PBE0 gives ordered Sc0.5Ga0.5N (Amm2, orthorhombic) a calculated band gap of 2.64 eV.
G0W0+BSE predicts that SnSr2SiO6 (P2_1, monoclinic) has a BSE refractive index at 589 nm of 1.777.
DFT-PBEsol predicts that Sc3In2P5 (C2/m, monoclinic) has a calculated band gap of 0.00 eV.
DFT-PBEsol predicts that vacancy-ordered double perovskite cesium tellurium iodide has a lowest ω_opt(Γ) (< 0 if imaginary) of 11.98 cm-1, an average high-frequency dielectric constant of 5.941, a zero-frequency electronic refractive index (directional average) of 2.438 and a birefringence n∥ − n⊥ relative to the optic axis of 0.000.
DFT-PBEsol predicts that ordered LiCl0.5I0.5 (I-42d, tetragonal) (-3% (001) biaxial strain) has a mean atomic volume of 24.9 Å3/atom.
AM05 predicts that Mg2NbCu3 (P4/mmm) has a calculated band gap of 0.00 eV.
MACE-MPA-0 (machine-learned potential) predicts that cubic triniobium tin has a lowest ω_opt(Γ) (< 0 if imaginary) of 79.64 cm-1.
rVV10 gives P4SeS (P-1) (remark: doubtful: the gap is so narrow that the bands may be inverted) an average electron effective mass of 0.35 m_0.
DFT-PBEsol predicts that ordered Rb0.75K0.25I (Cmmm, orthorhombic) has a transverse elastic wave velocity in the polycrystal of 1.243 km/s and a Debye temperature from elastic wave velocities of 114.3 K.
PET-OMAD-S (machine-learned potential) predicts that SnLiAs (R-3m, rhombohedral) has a heat of formation of -0.38 eV/atom.
hybrid DFT (HSE06) gives Ga2Ti2La (I4/mmm, tetragonal) (fixed LaSc2Ga2 cell) (remark: doubtful) a lowest ω_opt(Γ) (< 0 if imaginary) of 89.26 cm-1.
optB88-vdW gives CuMn3 (Pm-3m, cubic) a mean density of states in a window of roughly ±0.2 eV centred on EF of 1.482 states/eV per atom, a Fermi velocity averaged over the Fermi surface of 2.431 10⁵ m/s, a spin polarization near the Fermi level of 29.60 % and a highest spin moment of any atom of 0.381 Bohr magnetons.
DFT (r2SCAN) predicts that CaAuRuSi2 (I-4m2) has a calculated band gap of 0.00 eV.
PET-OMat-S (machine-learned potential) predicts that ordered Mn2Ga0.5Al0.5 (Cmmm, orthorhombic) (-3.6% (001) biaxial strain) has a strain energy of 40.99 meV atom⁻¹ and a direction-averaged in-plane stress σip (positive for tension) of -17.36 GPa.
hybrid DFT (HSE06) gives GeSi3 (P2/m) an a of 6.391 Å, a lattice constant b of 3.874 Å, a c-axis lattice parameter of 6.696 Å, a ρ_calc of 3.142 g/cc, a mean nearest-neighbor separation of 2.361 Å and a lattice angle β of the conventional cell of 90.01 degrees.
DFT (r2SCAN) predicts that IrRuNbMg (F-43m, cubic) has a ρ_calc of 11.20 g/cc, a mean nearest-neighbor separation of 2.704 Å, an a of 6.244 Å and a mean distance between the niobium site and the 8 closest atoms of 2.704 Å.
PET-OMAD-S (machine-learned potential) gives CdAg2SiSe3Te (Cm, monoclinic) (+3% (100) biaxial strain) a mean atomic volume of 27.1 Å3/atom.
DFT (r2SCAN) predicts that Zr4PtCu (I422) has an a of 6.682 Å, a c-axis lattice parameter of 5.280 Å, a ρ_calc of 8.785 g/cc and a mean nearest-neighbor separation of 2.773 Å.
DFT-PBEsol gives GaHf4C2Se (P-6m2, hexagonal) a K0 of 159 GPa.
DFT (r2SCAN) predicts that Ga3Al2P4Bi (R3m, rhombohedral) has a ρ_calc of 4.423 g/cc, a mean nearest-neighbor separation of 2.394 Å, an a of 3.976 Å, a c-axis lattice parameter of 49.03 Å and a mean distance between the bismuth site and the 4 closest atoms of 2.631 Å.
DFT-PBEsol gives GaPS2TeSe (P1) (on the lattice of AlPS2TeSe) a calculated lowest direct band-gap energy E_dir of 1.547 eV.
DFT-PBEsol gives Mg2HgSSe2 (P3m1, trigonal) a directionally averaged hole effective mass (harmonic mean) of 0.212 m_0, an isotropic shear modulus μ (Hill approximation) of 15.14 GPa, a Hill-averaged Young's modulus of 41.34 GPa, a single-crystal elastic constant C11 of 77.39 GPa and a single-crystal elastic constant C12 of 41.73 GPa.
DFT-PBEsol gives CoFeMn2Y2Ge4 (C222, orthorhombic) a calculated band gap of 0.00 eV.
EAM (force field) gives Al7Ni (Fm-3m, cubic) an isotropic shear modulus μ (Hill approximation) of 37.07 GPa, a Hill-averaged Young's modulus of 97.88 GPa, a single-crystal elastic constant C11 of 127.9 GPa, a single-crystal elastic constant C12 of 72.08 GPa, a single-crystal elastic constant C44 of 44.81 GPa and a ν_VRH of 0.320.